- α-cristobalite SiO2(101) with 2.4 OSiMe3 and 2.4 OH per nm², C atom (in C2H2; bonded to H and C, and to Si of the surface) of reacted C2H2 (turned into C3H5 (with CH3 from the slab, on Si)), coverage 0.61 per nm²: PBEsol ΔSCF on r2SCAN+rVV10 geometries (remark: not checked against measurements; one of several forms of this termination; other products may be lower) shift in carbon 1s binding energy from that of carbon bonded to hydrogen and carbon in C2H2 vapor -3.01 eV
- pristine monoclinic HfO2(001), C atom (in C2H5O; bonded to 2 H, O and C) of reacted Si(OEt)4 (split into C6H15O3Si (on Hf and O) and C2H5O (on Hf)), surface coverage 0.95 nm⁻²: r2SCAN ΔSCF on r2SCAN+rVV10 geometries (remark: not checked against measurements; the surface is metastable, as it has a lower form; other products may be lower) ΔBE C 1s vs. C bonded to 2 H, O and C in Si(OEt)4(g) -0.20 eV, initial-state part of the C 1s shift (relative to C bonded to 2 H, O and C in gaseous Si(OEt)4) 1.09 eV, final-state (screening) part of the C 1s shift (relative to C bonded to 2 H, O and C in gaseous Si(OEt)4) -1.29 eV
- hydroxylated α-Al2O3(0001), with 15.3 bridging OH per nm², C atom (in a molecule with no bond to the surface; bonded to H and 2 C; one of 5 alike) of intact adsorbed benzaldehyde, coverage 0.73 per nm²: HSE06 ΔSCF on r2SCAN+rVV10 geometries (remark: not checked against measurements; less sure, as electrons probably drifted into a level that the hole pulls down) core-level C 1s binding-energy shift (relative to C bonded to H and 2 C in gaseous benzaldehyde, a mean over 5 such atoms) -1.07 eV